Calculated properties

1. Hf2Os3Al2(001) surface [I4/mmm], slab: large: learned potential, on a structure that it relaxed and DFT didn't MLIP adsorption energy of CO at the MLIP-relaxed geometry, without DFT relaxation -0.68 eV
2. ScRu2Al2(001) surface [I4/mmm]: learned potential, on a structure that it relaxed and DFT didn't MLIP adsorption energy of CO at the MLIP-relaxed geometry, without DFT relaxation -0.71 eV
3. Zr2IrAl3(10-11) surface [R-3m]: learned potential, on a structure that it relaxed and DFT didn't MLIP adsorption energy of CO at the MLIP-relaxed geometry, without DFT relaxation -2.22 eV
4. Nb8O9N7(001) surface [Pmm2], slab: large: learned potential, on a structure that it relaxed and DFT didn't MLIP adsorption energy of CO at the MLIP-relaxed geometry, without DFT relaxation -0.42 eV